F6LiMn2Na (R3, rhombohedral) by r2SCAN+U shifted to the HSE06 gap -> onset of direct absorption at 1 per μm 6.19 eV, calculated onset above band gap 0.92 eV, onset of direct absorption at 10 per μm 6.93 eV, direct absorption at 589 nm 0.00 per μm, efficiency of an ideal solar cell 0.5 μm thick by direct absorption 0.0 %
C12H9N3O2S (P-1, triclinic) by r2SCAN+rVV10 shifted to the HSE06 gap -> onset of direct absorption at 1 per μm 3.47 eV, calculated onset above band gap 0.29 eV, onset of direct absorption at 10 per μm 3.61 eV, direct absorption at 589 nm 0.00 per μm, efficiency of an ideal solar cell 0.5 μm thick by direct absorption 1.5 %
C20H15FN2O2 (P-1) by r2SCAN+rVV10 shifted to the HSE06 gap -> onset of direct absorption at 1 per μm 3.68 eV, calculated onset above band gap 0.03 eV, onset of direct absorption at 10 per μm 3.99 eV, direct absorption at 589 nm 0.00 per μm, efficiency of an ideal solar cell 0.5 μm thick by direct absorption 0.6 %
KSnBrF2 (P21/m) by r2SCAN+rVV10 shifted to the HSE06 gap -> onset of direct absorption at 1 per μm 4.67 eV, calculated onset above band gap 0.13 eV, onset of direct absorption at 10 per μm 4.83 eV, direct absorption at 589 nm 0.00 per μm, efficiency of an ideal solar cell 0.5 μm thick by direct absorption 0.0 %
Ba4FeTi2O10 (Cmce) by r2SCAN+U shifted to the HSE06 gap -> onset of direct absorption at 1 per μm 3.73 eV, calculated onset above band gap 0.45 eV, onset of direct absorption at 10 per μm 3.86 eV, direct absorption at 589 nm 0.00 per μm, efficiency of an ideal solar cell 0.5 μm thick by direct absorption 0.5 %
PbThI6 (P-31c) by r2SCAN+rVV10 shifted to the HSE06 gap -> onset of direct absorption at 1 per μm 3.24 eV, calculated onset above band gap 0.31 eV, onset of direct absorption at 10 per μm 3.29 eV, direct absorption at 589 nm 0.00 per μm, efficiency of an ideal solar cell 0.5 μm thick by direct absorption 2.4 %
Ag2VO2(AsO4) (P-1) by r2SCAN shifted to the HSE06 gap -> onset of direct absorption at 1 per μm 2.96 eV, calculated onset above band gap 0.05 eV, onset of direct absorption at 10 per μm 3.58 eV, direct absorption at 589 nm 0.00 per μm, efficiency of an ideal solar cell 0.5 μm thick by direct absorption 4.9 %
Br8PbSn3 (R-3m, rhombohedral) by r2SCAN+rVV10 shifted to the HSE06 gap -> onset of direct absorption at 1 per μm 3.00 eV, calculated onset above band gap 0.28 eV, onset of direct absorption at 10 per μm 3.66 eV, direct absorption at 589 nm 0.00 per μm, efficiency of an ideal solar cell 0.5 μm thick by direct absorption 4.5 %